Simulation summary

[r2SCAN] SnTaSb (space group Fddd, orthorhombic): ⟨q_Bader⟩(Ta) = 0.70 e, ⟨q_Bader⟩(Sn) = -0.25 e, ⟨q_Bader⟩(Sb) = -0.45 e